Simulation summary

Task: estimate the LAK on r2SCAN geometries result for an O atom (bonded to 2 In and 1 Zn at 1.96 to 2.15 Å) in amorphous In-Ga-Zn oxide (In:Ga:Zn = 2:3:1) (defect-free, quenched sample 3) (remark: such values missed their lab check; a learned potential made the glass; the sign means little, as η is near 1).
Answer: ¹⁷O quadrupolar coupling constant C_Q -2.55 MHz

Task: estimate the HSE06 on r2SCAN geometries result for an O atom (bonded to 4 In; 3.72 Å from the defect) at interstitial H (charge -1; as a hydroxyl; nearest metals Ga at 2.4 Å, In at 2.6 Å, Ga at 2.8 Å, In at 3.0 Å and In at 3.1 Å) in a-InGaO (In:Ga = 2:1) (remark: such values missed their lab check; a learned potential made the glass; metals trap two of the electrons, and in HSE06 such forms are almost never as stable as charge +1).
Answer: ¹⁷O quadrupolar coupling constant C_Q -2.29 MHz

Q: What does LAK on r2SCAN geometries give for an O atom (bonded to 2 In and 2 Zn at 2.00 to 2.23 Å) in amorphous In-Zn oxide (In:Zn = 2:1) (defect-free, quenched sample 3) (remark: such values missed their lab check; a learned potential made the glass; the sign means little, as η is near 1)?
A: The ¹⁷O quadrupolar coupling constant C_Q is -1.26 MHz.

Q: What does HSE06 on r2SCAN geometries give for an O atom (bonded to 3 In and 1 Ga; 3.24 Å from the defect) at an O vacancy holding one H (charge +1; as H on metal; the missing O was bonded to 4 In; nearest metals In at 2.1 Å, In at 2.2 Å, In at 2.6 Å, In at 2.6 Å and In at 3.7 Å) in amorphous oxide with a metal composition of In:Ga:Zn = 3:1:1 (remark: such values missed their lab check; a learned potential made the glass; the sign means little, as η is near 1)?
A: The ¹⁷O quadrupolar coupling constant C_Q is -1.79 MHz.

Task: estimate the HSE06 on r2SCAN geometries result for an O atom (bonded to 1 Ga and 2 Zn; 3.66 Å from the defect) at an O vacancy (charge +2; the missing O was bonded to 2 Ga and 1 Zn; nearest metals Ga at 1.8 Å, Zn at 2.5 Å, Ga at 2.6 Å, Ga at 2.7 Å and Ga at 3.4 Å) in a-GaZnO (Ga:Zn = 1:1) (remark: such values missed their lab check; a learned potential made the glass; includes a lasting rearrangement of the glass).
Answer: ¹⁷O quadrupolar coupling constant C_Q 5.20 MHz

Q: What does HSE06 on r2SCAN geometries give for an O atom (bonded to 3 Ga; 3.23 Å from the defect) at an O vacancy (charge +2; the missing O was bonded to 2 Ga and 1 Zn; nearest metals Ga at 1.8 Å, Zn at 2.4 Å, Ga at 2.5 Å, Ga at 3.2 Å and Ga at 3.5 Å) in amorphous Ga-Zn oxide (Ga:Zn = 5:1) (remark: such values missed their lab check; a learned potential made the glass)?
A: The ¹⁷O quadrupolar coupling constant C_Q is 4.23 MHz.

Task: estimate the LAK on r2SCAN geometries result for an O atom (bonded to 2 Ga and 1 Zn; 3.02 Å from the defect) at interstitial H (charge +1; as a hydroxyl; nearest metals Ga at 2.3 Å, Zn at 2.5 Å, Zn at 2.5 Å, Ga at 2.9 Å and Ga at 3.1 Å) in a-GaZnO (Ga:Zn = 2:1) (remark: such values missed their lab check; a learned potential made the glass).
Answer: ¹⁷O quadrupolar coupling constant C_Q 4.84 MHz

Q: What does HSE06 on r2SCAN geometries give for an O atom (bonded to 3 Ga; 3.93 Å from the defect) at an O vacancy holding two H (charge +2; as one H on metal and a hydroxyl; the missing O was bonded to 3 Ga; nearest metals Ga at 1.7 Å, Ga at 2.1 Å, Ga at 2.9 Å, Ga at 3.3 Å and Ga at 3.4 Å) in amorphous Ga2O3 (remark: such values missed their lab check; a learned potential made the glass)?
A: The ¹⁷O quadrupolar coupling constant C_Q is 5.93 MHz.